Computed values

| Crystal | Space group | Case | Functional | Remark | Isotropic ⁷⁷Se hyperfine coupling a [MHz] | Axial ⁷⁷Se hyperfine coupling b (A∥ = a + 2b) [MHz] |
|---|---|---|---|---|---|---|
| wurtzite AlN | P63mc | selenium at the nitrogen position (SeN), charge 0, spin 1/2, about Cs symmetry, nucleus: Se with 4 Al at 2.28 to 2.36 Å, part of the defect, 2.36 Å from the atom with the most spin | DD-PBE0 on HSE06 geometries | the isotropic part lacks core polarization | -3.78 | 0.31 |